First-principles data

1. low-density a-InGaZnO4 model with ρ = 4.75 g·cm⁻³, H atom (of a hydroxyl; nearest O at 0.992 and 1.73 Å; its O has Zn at 1.90 Å (which has 4 O), In at 2.12 Å (5 O)) at interstitial H (charge -1; as a hydroxyl; nearest metals Zn at 2.5 Å, In at 2.7 Å, In at 2.7 Å, Ga at 2.9 Å and Ga at 3.6 Å): r²SCAN (remark: such values missed their lab check, which had only other elements; a learned potential made the glass; it may ionize in a larger cell; metals trap two of the electrons, and in HSE06 such forms are almost never as stable as charge +1) ²H C_Q 0.211 MHz, quadrupolar asymmetry 0.11